Br6 In1 Mn1 V1 (space group #149) by optB86b-vdW => electronic density of states near the Fermi level (within about 0.2 eV) 0.581 states/eV per atom, spin polarisation in the vicinity of the Fermi level 97.48 %, largest local magnetic moment (spin contribution) 4.306 μ_B
Al1 Mg1 Sc2 (space group #225) by r2SCAN meta-GGA => electronic density of states near the Fermi level (within about 0.2 eV) 0.594 states/eV per atom, avg. Fermi velocity v_F 3.662 10⁵ m/s, direction-averaged Drude plasma frequency 3.299 eV, bulk resistivity × MFP, directional mean 17.55 10⁻¹⁶ Ω m²